Calculated properties

Calculations on the gas-phase dissociative ionization e⁻ + ZrCl2(OEt) → ZrCl2 + OEt⁺ (rearranged) + 2 e⁻ with B2GP-PLYP-D3(BJ)//ωB97X-D3(BJ) (remark: not checked against measurements) yield a thermodynamic threshold energy at 0 K of 11.66 eV.

Calculations on a free-standing 1.88 nm thick (10-10) film of ruthenium metal (Ru) (P6<sub>3</sub>/mmc) (16 atomic layers, both faces Ru-terminated and cut 0.78 Å above the next layer, 300 K, current along [1-210]) with PBEsol on rescaled r²SCAN geometries (remark: not checked against measurements; functionals differ widely on its moments) yield a ballistic Landauer conductance per unit width at μ − E<sub>F</sub> = -0.2 eV of 31.3 G₀/nm, a ballistic Landauer conductance per unit width at μ − E<sub>F</sub> = -0.1 eV of 31.6 G₀/nm, a ballistic Landauer conductance per unit width at μ − E<sub>F</sub> = +0.1 eV of 30.9 G₀/nm and a ballistic Landauer conductance per unit width at μ − E<sub>F</sub> = +0.2 eV of 31.2 G₀/nm.

With ωB97M-V/SMD//B3LYP-D4, we obtain for the aqueous cleavage of the Si-O bond of Si(OH)2-O in the ring Si(OH)2O(Si(OH)2O)3 (a cluster model of SiO2) by HF with H3O⁺ (3 further explicit waters, etchant at 1 mol/L, its parts already together, associative path) (remark: this method missed its lab check) an electronic energy of INT3 (adduct) relative to the separated reactants of -44.7 kJ mol⁻¹, an E<sub>el</sub>(TS4, Si–O cleavage) − E<sub>el</sub>(separated reactants) of -47.0 kJ mol⁻¹ and an electronic energy of the post-reactive complex measured from the reactants at infinite separation of -72.0 kJ mol⁻¹.

With r²SCAN with half a core hole, we obtain for an O atom (of a hydroxyl; neighbours Zn at 2.20 Å (which has 4 O), In at 2.21 Å (5 O), In at 2.26 Å (5 O); H at 0.975 Å; 0.97 Å from the defect) at interstitial H (charge +1; as a hydroxyl; nearest metals Zn at 2.6 Å, In at 2.6 Å, In at 2.7 Å, Zn at 2.9 Å and Zn at 3.1 Å) in low-density a-InGaZnO<sub>4</sub> (ρ = 5.24 g/cm³) (remark: such values missed their lab check; a learned potential made the glass) a ΔE<sub>onset</sub> (O K-edge XAS, relative to the same atom without the defect) of 2.34 eV and an O K-edge NEXAFS centroid shift referenced to the same atom without the defect of 1.27 eV.

With r²SCAN ΔSCF, we obtain for the complex formed by a C atom occupying an O lattice site and the H interstitial in α-aluminium oxide (charge +1, atom: O with 1 C at 1.71 Å and 3 Al at 1.84 to 2.04 Å, 1.7 Å from the defect) (remark: such values missed their lab check) an O 1s core-electron binding energy shift (ΔCEBE) relative to the pristine lattice of 1.33 eV, an O 1s BE shift due to initial-state effects, relative to the perfect lattice of 2.03 eV and a final-state relaxation contribution to the O 1s BE shift from the perfect-lattice value of -0.70 eV.

Calculations on MoCl5 adsorbed on a full inhibitor layer of dichlorodimethylsilane (bound by SiMe2Cl2 → SiC2H6* + 2 Cl*; 2.0 per nm²) on bare W(110) (1.48 nm² cell) with r²SCAN+rVV10 (remark: the inhibitors move aside, over an unknown barrier) yield a minimum Mo(molecule)–Cl(inhibitor) distance of 2.63 Å, a shortest distance from the molecule's Cl to the surface's W of 2.45 Å, a Mo height of the precursor above the pristine layer's top heavy atom of 0.0 Å and a Bader net charge of the adsorbate of -1.25 e.

Calculations on Si-doped ZnO (P63mc, 1.39% of Zn sites substituted, 5.9×10²⁰ cm⁻³) (periodic array of neutral dopants, at the undoped r2SCAN lattice, no spin-orbit coupling) with LAK on r²SCAN geometries (remark: the same calculation in HSE06 missed its lab check) yield a band-filling shift of the absorption edge for as many electrons in the rigid bands of the dopant-free host of 1.319 eV, an optical effective mass for the same electron doping modeled by a rigid Fermi-level shift in the undoped host of 0.469 m_0 and an unscreened plasmon energy of the undoped host at matched electron density in the rigid-band approximation (RBA) of 1.86 eV.

Calculations on an In atom (bonded to 6 O; 3.84 Å from the defect) at an O vacancy holding one H (charge -1; as H on metal; the missing O was bonded to 2 In and 1 Ga; nearest metals In at 1.7 Å, In at 1.8 Å, In at 2.1 Å, In at 3.0 Å and In at 3.6 Å) in amorphous mixed oxide of indium, gallium and zinc in the atomic proportions 4:1:1 with r2SCAN (remark: such values missed their lab check, which had only other elements; a learned potential made the glass; it may ionize in a larger cell; metals trap two of the electrons, and in HSE06 such forms are almost never as stable as charge +1) yield a ¹¹⁵In quadrupole coupling C_Q (eQV_zz/h) of -177 MHz and an EFG asymmetry parameter η of 0.36.